First-principles data

Calculations on the gas-phase dissociative electron attachment e⁻ + GaH2(NHtBu) → GaH2⁻ + NHtBu with ωB97M-V//ωB97X-D3(BJ) (remark: not checked against measurements) yield a 0 K thermochemical threshold energy of 2.52 eV.

Calculations on B on Si's site in zinc-blende SiGe [F-43m] (an ordered alloy, charge -1, atom: Ge with 1 B at 2.14 Å and 3 Si at 2.43 Å, 2.1 Å from the defect) with r2SCAN ΔSCF (remark: such values missed their lab check; metastable, as the same atoms form a lower defect; one k-point can split like atoms by about 0.3 eV) yield a Ge 2p core-level shift relative to the perfect crystal of -0.38 eV, a Ge 2p BE shift due to initial-state effects, relative to the perfect lattice of -0.42 eV and a final-state contribution to the Ge 2p core-level shift relative to the perfect crystal of 0.04 eV.

With ωB97M-V//r2SCAN+rVV10 with a CCSD(T) cluster correction, we obtain for the reaction Cl* + H* → HCl(g) (recombinative desorption; both atoms leave one Ge atom) with both atoms from the first of two neighbouring top atoms that aren't dimerised (GeH-Cl and GeH-H) on otherwise H-covered Ge(001) with a (2×1) reconstruction (2.56 nm² simulation cell) (remark: not checked against measurements) an energy of reaction to the separated products of 1.62 eV, a reaction energy with products still adsorbed of 1.48 eV and a desorption energy of the gas-phase product of 0.14 eV.

Calculations on the gas-phase oxygen transfer Pt(CH3)2(cod) + N2O → PtO(CH3)2(cod) + N2 (cod: 1,5-cyclooctadiene) with ωB97X-D3(BJ) yield an activation entropy at 298 K and 1 bar relative to the separated reactants on the singlet surface of -127.7 J/(mol K) and a ΔZPE‡ (singlet, relative to separated reactants) of -7.2 kJ mol⁻¹.

With HSE06 on r2SCAN+rVV10 geometries, we obtain for an isolated slab with 6 metal-atom layers built from bulk ferroelectric Pca21 ZrO2 in the (010) orientation (polar along c, each face carrying 2 H2O per 27 Å² surface cell) (remark: not checked against measurements; sensitive to the arrangement of H) a magnitude of the vacuum-level offset between the two faces of 0.00 eV and a change in ionization potential relative to the bare film (from the bulk VBM, averaged over both surfaces) of -0.41 eV.

With LAK on r2SCAN geometries, we obtain for an O atom (bonded to 1 In and 2 Zn; 3.10 Å from the defect) at an O vacancy holding one H (charge -1; as H on metal; the missing O was bonded to 2 In and 1 Zn; nearest metals In at 1.4 Å, In at 2.4 Å, Zn at 2.6 Å, Ga at 3.1 Å and In at 3.7 Å) in amorphous InGaZnO4 of low density (4.75 g/cm³) (remark: such values missed their lab check; a learned potential made the glass; metals trap two of the electrons, and in HSE06 such forms are almost never as stable as charge +1) a nuclear quadrupole coupling constant C_Q of ¹⁷O of 4.43 MHz.

Calculations on the reaction Ru(chd)(CO)* → Ru(CO)* + chd* on Ru(0001) (chd: 1,3-cyclohexadiene) with optB88-vdW//rev-vdW-DF2 (remark: the same calculation in rev-vdW-DF2 missed its lab check; close to its periodic image, so may depend on the cell's size; DFT didn't follow the whole path) yield an Ea from the adsorbed reactant of 0.76 eV.

Calculations on regular O atom near the a-Al2O3/a-InGa3Zn2O8 interface (1.2 Å into the amorphous Al2O3 from interface 1, total charge +1, reaction: O-H → H on another O, sought towards the channel's middle) with r2SCAN + harmonic transition-state theory (remark: one path at one site in one model; the products have a lower arrangement; only H's modes are counted, with one too many at the saddle; no tunnelling; not checked against measurements) yield a kH/kD for the reverse reaction at 125 °C of 1.3 and a kH/kD for the reverse reaction at 400 °C of 1.2.

With TASK on r2SCAN geometries, we obtain for β-phase Ga2O3 (C2/m) at a doping level of 1.6×10²¹ cm⁻³ (W substituting for 4.17% of the Ga atoms) (periodically repeated neutral dopants, site with 6 O neighbors and point symmetry m, r2SCAN lattice constants of the pristine host, no SOC) (remark: not checked against measurements) a magnetic moment per dopant atom of 3 Bohr magnetons, a μ(W) of 2.40 Bohr magnetons and a local magnetic moment on the neighbors of W of 0.01 Bohr magnetons.

Calculations on a Si dangling bond with two Si back bonds and one O back bond near the Si(001)/SiO2 interface after H addition (1.3 Å deep in Si, measured from interface 1) with HISS (remark: one site in one model; shallow levels aren't counted; a lower structure may be missing) yield a Fermi-level-independent charge state within the band gap of Si of 0.00 e.

With DFT (r2SCAN), we obtain for yttrium-doped HfO2 in the polar Pca2_1 phase, Y on 6.25% of cation sites with compensating V_O on 1.56% of O sites (one Hf30Y2O63 quasi-random supercell as a single-domain (001) film, equibiaxial strain of -2%, Voigt axes set with 1 on the long axis and 3 on the polarization vector counted from the fluorite structure) (remark: not checked against measurements) a C11 of 441 GPa, a C22 of 408 GPa, a C33 of 428 GPa, a C23 of 149 GPa, a C13 of 139 GPa and a C12 of 194 GPa.

With ωB97M-V//ωB97X-D3(BJ), we obtain for the gas-phase dissociation GeH(OMe)2⁺ → Ge(OMe)2⁺ (rearranged) + H (remark: not checked against measurements) a dissociation energy D_0 of 2.86 eV.

Calculations on the etch step (*Si)GeH2F + HCl(g) → *SiH + GeH2ClF(g) (HCl breaking the last Ge-Si back bond) on H-terminated Si(111) (one H per surface Si atom) (lateral cell size: 1.15 nm²) with transition-state theory on HSE06-D3(BJ)//r2SCAN+rVV10 (remark: r2SCAN+rVV10 missed its lab check on barriers) yield a log10 of the rate of passage through the TS in s⁻¹ per free site from the gas-phase reactant at 1 Torr and 25 °C of -19.3, a log10 of the rate of passage through the TS in s⁻¹ per free site from the gas-phase reactant at 1 Torr and 250 °C of -10.1, a log10 of the rate of passage through the TS in s⁻¹ per free site from the gas-phase reactant at 1 Torr and 600 °C of -5.0, a log10 of the rate constant in s⁻¹ for reaction from the adsorbed state at 25 °C of -14.8, a log10 of the rate constant in s⁻¹ for reaction from the adsorbed state at 250 °C of -3.4 and a log10 of the rate constant in s⁻¹ for reaction from the adsorbed state at 600 °C of 2.6.

Calculations on an O atom (bonded to 2 In and 2 Zn at 1.94 to 2.30 Å) in amorphous oxide with a metal composition of In:Ga:Zn = 1:1:2 (sample 3, generated by quenching, no defect introduced) with DFT (r2SCAN) (remark: such values missed their lab check; a learned potential made the glass) yield a nuclear quadrupole coupling constant C_Q of ¹⁷O of -2.29 MHz and a quadrupolar asymmetry parameter ηQ of 0.22.

Calculations on gaseous LuO (name: lutetium monoxide) with binary-encounter-Bethe (BEB) theory on Hartree-Fock orbitals with an ωB97M-V threshold (remark: not checked against measurements; Hartree-Fock's electronic state may differ from DFT's) yield an ionization rate constant Kiz for Maxwellian electrons at Te = 2 eV of 9.5e-16 m³/s, an ionization rate constant Kiz for Maxwellian electrons at Te = 3 eV of 4.4e-15 m³/s, an ionization rate constant Kiz for Maxwellian electrons at Te = 5 eV of 1.8e-14 m³/s and an ionization rate constant Kiz for Maxwellian electrons at Te = 10 eV of 6.3e-14 m³/s.

Calculations on an In atom (neighbours O at 2.10, 2.11, 2.12, 2.16 and 2.20 Å; nearest metal Zn at 3.03 Å; 5.16 Å from the defect) at an O vacancy (charge +1; the missing O was bonded to 1 In, 1 Ga and 2 Zn; nearest metals Ga at 1.8 Å, Zn at 2.0 Å, In at 2.5 Å, Zn at 2.6 Å and Ga at 3.2 Å) in amorphous oxide with a metal composition of In:Ga:Zn = 1:1:4 with HSE06 on r2SCAN geometries (remark: a learned potential made the glass; this form is never the stable one in HSE06) yield an atomic s spin population ρs in the PAW sphere of 0.001 electrons, a p-projected spin density integrated over the atomic PAW sphere of 0.001 electrons and a d spin density integrated over the atom's PAW sphere of 0.000 electrons.

With r2SCAN+rVV10 on r2SCAN geometries, we obtain for an extra Sb atom in organosilicate glass (SiCOH) whose bridges are one-quarter CH2 (in charge state +1, EF = (E_VBM + E_CBM)/2, averaged over the most favourable site per cell) (remark: not checked against measurements; the glass is a bond-switching model) an insertion energy relative to bulk Sb of 2.83 eV and a solution energy relative to an isolated Sb atom of 0.04 eV.

With hybrid DFT (HSE06), we obtain for an O vacancy with Mg in place of Hf beside it near the interface of amorphous HfO2 on amorphous In2O3 (0.0 Å from interface 1 on the amorphous HfO2 side) (remark: one site in one model; a metastable level; this method missed its lab check) an ε(+2/+1) − E_VBM, a-In2O3 of 1.66 eV and an ε(+1/0) − E_VBM, a-In2O3 of 1.10 eV.

Calculations on the association complex formed by IrF6 and Si2H6 in the gas phase before they exchange ligands to yield IrHF5 and SiH3SiH2F (S = 3/2) with PBE0-D3(BJ)//ωB97X-D3(BJ) (remark: not checked against measurements; strong spin-orbit coupling is left out) yield a ΔH(298 K) relative to separated reactants of -49.6 kJ mol⁻¹.

With DFT (r2SCAN), we obtain for the Zr-C pair (Zr on Cu's site and interstitial C) in Cu [Fm-3m] (cell with 108 lattice sites, defect–defect distance 2.42 Å, 3 bridging host atoms, C 6-fold coordinated to Cu) a change in relaxation volume upon pair formation of -0.7 Å^3, a largest displacement among the host lattice atoms of 0.39 Å, a QTAIM atomic charge q(Zr) of 1.61 e, a minimum Zr-Cu distance of 2.63 Å, a Zr off-site displacement of 0.24 Å and a QTAIM atomic charge q(C) of -1.06 e.

With rev-vdW-DF2, we obtain for CH3CHO* dissociation to CH3CO* + H* on Si-terminated IrSi(011) (cell axes ordered b < a < c) a carbon-hydrogen distance in the activated complex (bond being broken) of 1.65 Å, a magnitude of the TS imaginary frequency with the slab atoms held fixed of 566 cm^-1, a net adsorbate charge at the transition state from Bader analysis of -0.74 e and a change in forward activation energy on including zero-point energy of -0.14 eV.

Calculations on the aqueous cleavage of the Ge-Si bond of Ge(SiH3)2(OH)-SiH3 (a cluster model of SiGe) by HF2⁻ (3 further explicit waters, etchant at 1 mol/L, direct path with no adduct) with ωB97M-V/SMD//B3LYP-D4 (remark: this method missed its lab check; a structure keeps a stray imaginary mode) yield an electronic energy of the transition state relative to the separated reactants (Ge-F forms, Ge-Si breaks and 2 H transfers) of 88.5 kJ/mol.

Calculations on the reaction MoOCl4 → MoCl2* + O* + Cl* + Cl* (in which further bonds part too) on clean W(110) (1.13 nm² periodic slab model) with optB88-vdW//r2SCAN+rVV10 (remark: not checked against measurements) yield a reaction energy from the separated reactants to the adsorbed products, with the surface annealed of -7.69 eV.

With DFT (LDA), we obtain for Y/Mo co-substituted Pca2₁ ZrO2 (Y on 12.5% of cation sites, Mo on 6.25% of cation sites) (zero external stress, one Zr26Y4Mo2O64 SQS supercell, one domain, index 1 for the long axis and 3 for the polar axis, pointing along P relative to fluorite) (remark: not checked against measurements) an effective piezoelectric coefficient d33,f of a clamped film along c of -5.91 pm/V.

Calculations on gaseous dmp⁻ (singlet, anion of: 3-dimethylaminopropyl radical) with ωB97X-D3(BJ) yield a zero point energy (ZPE) of 4.403 eV.

Calculations on gaseous ZrF(OH)2⁻ (singlet, anion of: fluorodihydroxozirconium) with ωB97X-D3(BJ) yield a Zr–F separation of 1.962 Å, a shortest center-to-ligand Zr-O distance of 1.979 Å, a longest centre–ligand distance r_max(Zr–O) of 1.992 Å, a smallest F–Zr–O bond angle of 117 degrees, a maximum F-Zr-O angle of 120 degrees and an O-Zr-O bond angle of 122 degrees.

With HSE06 (relaxed in HSE06), we obtain for F interstitial in amorphous Ga-Zn-O (Ga:Zn = 1:5) (site mean, EF set to the CBM, μ = ½E(F2)) (remark: a learned potential made the glass; not checked against measurements) a formation energy at charge -1 of -3.47 eV.

With DFT (r2SCAN), we obtain for an O atom (bonded to 1 Ga and 3 Zn; 3.53 Å from the defect) at an O vacancy (charge +2; the missing O was bonded to 1 In, 2 Ga and 1 Zn; nearest metals Ga at 2.4 Å, Zn at 2.5 Å, In at 2.5 Å, Ga at 2.8 Å and Ga at 3.6 Å) in amorphous oxide with a metal composition of In:Ga:Zn = 1:2:1 (remark: not checked against measurements; a learned potential made the glass; without the cell's charged background, about 0.2 eV higher per unit of positive charge; with the core hole its sign may differ) an O 1s binding energy shift without final-state effects, relative to the O average in the defect-free film of 0.03 eV and an initial-state O 1s core-level shift (CLS) from the same atom's binding energy in the pristine structure of 0.29 eV.

With scalar-relativistic r2SCAN, we obtain for an isolated pair of neutral K and Xe atoms (lowest electronic state found, spin-unrestricted) a ⟨S²⟩ at 1.2 Å of 3.76, a ⟨S²⟩ at 1.3 Å of 0.77, a ⟨S²⟩ at 1.4 Å of 0.83, a ⟨S²⟩ at 1.5 Å of 0.75, a ⟨S²⟩ at 1.6 Å of 0.75 and a ⟨S²⟩ at 1.8 Å of 0.75.

With DFT (r2SCAN), we obtain for InAs:Te (F-43m, [Te] = 1.1×10²¹ cm⁻³, 6.25% of the As sublattice) (neutral dopants in a periodic supercell, lattice constants fixed at the undoped r2SCAN+rVV10 values, without SOC) (remark: the same calculation in HSE06 missed its lab check) a Burstein–Moss shift ΔEBM (undoped host, rigid bands, same electron concentration) of 1.569 eV, a rigid-band electron optical effective mass of the undoped host at equal carrier density of 0.256 m_e and an unscreened plasma frequency ħω_p (rigid-band model of the undoped host, same electron density) of 2.45 eV.

With r2SCAN+rVV10//rev-vdW-DF2, we obtain for the Langmuir–Hinshelwood step cyclo[C(CHCH)CHCHCHCH](a) + O(a) → cyclo[C(CHC)CHCHCHCH](a) + OH(a) over Mo(110) (remark: the same calculation in rev-vdW-DF2 missed its lab check) an activation energy relative to the separately adsorbed reactants of 1.40 eV.

Calculations on AlCl3 adsorbed on β-Si3N4(10-10) with 4.5 NH2 and 4.5 NH per nm² (coverage 0.76 per nm², intact) with r2SCAN+rVV10 yield a shortest Al(adsorbate)-N(surface) bond length of 2.02 Å, a shortest H···Cl hydrogen-bond distance (surface N-H donor) of 2.40 Å and a maximum adsorption-induced Al–Cl bond length change of 0.198 Å.